Zr3Ir5 in Cmmm by r²SCAN → unscreened Drude plasma energy 3.99 eV, minimum Drude plasma frequency over polarization directions 3.80 eV, energy of the lowest-lying plasmon 13.29 eV, α_s (opaque sample) 43 %, T_lum (film thickness 10 nm) 17 %, width of the hyperbolic frequency range 0.00 eV
Mn4FeRh5 in P4/mmm by r²SCAN → plasma frequency 4.69 eV, RMS Fermi velocity 4.35 ×10⁵ m/s, ρ_0 × λ 12.0 ×10⁻¹⁶ Ω m², lowest free-carrier plasma energy 4.35 eV, maximum Drude plasma frequency 4.85 eV, product of resistivity and electron mean free path along the most favourable axis 10.7 ×10⁻¹⁶ Ω m²
BaNiSn6 in R-3m by r²SCAN → bulk modulus 54 GPa
LaAgAl3 in Cmcm by r²SCAN → principal EFG component V_zz at the La site 4.69 ×10²¹ V/m², η of the EFG at La 0.14, La quadrupolar coupling magnitude 23.4 MHz, highest NQR transition frequency for La 5.00 MHz, principal EFG component V_zz at the Ag site -2.23 ×10²¹ V/m², η of the EFG at Ag 0.88